Computed values

According to r2SCAN+rVV10, Ga4SSe3Te2 [R3m] has a calculated electronic band gap of 0.00 eV.

According to PBEsol, Tl2RhF6 [Fm-3m] (under uniaxial strain of -3% in the [110] direction, other dimensions fixed) has a total magnetic moment per atom of 0.11 μB/atom.